Computed values

When Ca<sub>2</sub>MgCo<sub>2</sub> (space group Immm) (in the Ca<sub>2</sub>MgRh<sub>2</sub> lattice) is calculated with HSE06, the computed band gap is 0.00 eV.
When Ti<sub>4</sub>RuAlC<sub>2</sub> (space group P-6m2) (in the Zr<sub>4</sub>RuAlC<sub>2</sub> lattice) is calculated with HSE12s, the computed band gap is 0.00 eV.
We ran HISS on AsTe<sub>2</sub> (space group C2/m) (+1.5% shear deformation between [001] and [010]) and found that its computed band gap is 0.00 eV.
When Mg<sub>2</sub>Mn<sub>2</sub>SeTe<sub>3</sub> (space group P-4m2) (in the Mg<sub>2</sub>Zn<sub>2</sub>SeTe<sub>3</sub> lattice) is calculated with HSE06, the computed band gap is 1.95 eV.